DFT results

With SCAN, we obtain for 2H-VTe2 a net magnetization of 0.33 Bohr magnetons per atom.
Calculations on Cd3ZnSe4 (Amm2) (+2.4% shear strain between [010] and [100]) with PBEsol yield a lowest zone-center optical phonon frequency (negative if imaginary) of 32.68 cm-1.
With PBEsol, we obtain for Y3SbTe2 (Immm) a ΔH_f of -1.36 eV per atom.
Calculations on Fe3CoMn2 (P4/mmm) with HSE06 (remark: doubtful: the cell isn't fully relaxed) yield a net magnetization of 3.18 Bohr magnetons per atom.
With r²SCAN, we obtain for Mg5CdO6 (P-6m2) a median optical excitation energy of 10.12 eV.
Calculations on CdPb2Sn2Te5 (Imm2) with HSE12 (remark: doubtful) yield a calculated lowest direct band-gap energy E_dir of 0.984 eV.
Calculations on ordered In0.75Ga0.25Te0.5Se0.25S0.25 (Cm) with rVV10 yield a V/N of 32.4 Å3/atom.
With r²SCAN, we obtain for VPd5 (Cmmm) a lowest zone-center optical phonon frequency (negative if imaginary) of 118.5 cm-1.